{"formula": "metathesis reaction TaH2Br3 + SiH4 → TaH3Br2 + SiH3Br in the gas phase", "xc": "ωB97M-V//ωB97X-D3(BJ)", "remark": "not checked against measurements", "activation enthalpy at 298 K (from separated reactants, singlet path) [kJ/mol]": 75.8}